Computed values

Compound	Symmetry	Theory	Volume [Å³/atom]
trigonal BrHIY	P-3m1, #164	DFT (LDA)	22.6
tetragonal CoNi9Pd2	P4/mmm, #123	EAM (force field)	11.7
trigonal O2Sc2Se	P-3m1, #164	SevenNet-l3i5 (machine-learned potential)	14.8
rhombohedral Co3GaLa2	R-3m, #166	DFT-r2SCAN	16.9